DFT results

The V_O defect in M-terbium tantalate (Wyckoff position 8f (0.24, 0.47, 0.21), at the chemical potential limit most favorable to the defect) was studied in r2SCAN with HSE06 band edges, where its charge-state +2 formation energy (E_F at the VB maximum) equals -5.54 eV, its charge-state +1 formation energy (E_F at the VB maximum) equals -2.12 eV, its charge-state 0 formation energy (E_F at the VB maximum) equals 1.72 eV, its charge-state -1 formation energy (E_F at the VB maximum) equals 6.83 eV and its charge-state -2 formation energy (E_F at the VB maximum) equals 12.42 eV.